Q: What does r²SCAN + spin-orbit coupling give for holes in indium monosulfide (P63/mmc, hexagonal)?
A: The Seebeck coefficient (1e+21 cm⁻³ doping, 600 K) is 54 uV/K.

Task: estimate the HSE06 + spin-orbit coupling result for holes in SSb2Sn2Te4 (P-3m1, trigonal).
Answer: Seebeck coefficient (1e+21 cm⁻³ doping, 600 K) 71 uV/K

Task: estimate the r²SCAN + spin-orbit coupling result for holes in YTe2 (P4/nmm) (remark: The undoped crystal's own electrons and holes change the coefficient by 10 μV/K or more up to 10²⁰ per cm³ at 300 K, up to 10²¹ at 600 K and up to 10²¹ at 900 K, and the second set's often at heavier doping and lower temperature too. Those values hang on the overlap, and on giving electrons and holes the same relaxation time. r2SCAN can close a real gap).
Answer: Seebeck coefficient (1e+18 cm⁻³ doping, 600 K) 2 uV/K and Seebeck coefficient (1e+19 cm⁻³ doping, 600 K) 2 uV/K

Q: What does HSE06 + spin-orbit coupling give for holes in Bi4PbTe7 (P-3m1, trigonal)?
A: The Seebeck coefficient (1e+18 cm⁻³ doping, 600 K) is 24 uV/K.

Task: estimate the HSE06 + spin-orbit coupling result for holes in GeSeSn4Te4 (R3m, rhombohedral).
Answer: Seebeck coefficient (1e+18 cm⁻³ doping, 600 K) -11 uV/K

Task: estimate the HSE06 + spin-orbit coupling result for conduction electrons in O4Pd3Sr (Pm-3n, cubic).
Answer: Seebeck coefficient (1e+18 cm⁻³ doping, 600 K) -115 uV/K, Seebeck coefficient (1e+19 cm⁻³ doping, 600 K) -212 uV/K and Seebeck coefficient (1e+20 cm⁻³ doping, 600 K) -120 uV/K

Task: estimate the r²SCAN + spin-orbit coupling result for conduction electrons in C8H10CdK2N2 (C2/c, monoclinic).
Answer: Seebeck coefficient (1e+21 cm⁻³ doping, 600 K) -150 uV/K

Task: estimate the HSE06 + spin-orbit coupling result for electrons in MgS (P63mc).
Answer: Seebeck coefficient (1e+18 cm⁻³ doping, 600 K) -415 uV/K, Seebeck coefficient (1e+19 cm⁻³ doping, 600 K) -224 uV/K and Seebeck coefficient (1e+20 cm⁻³ doping, 600 K) -76 uV/K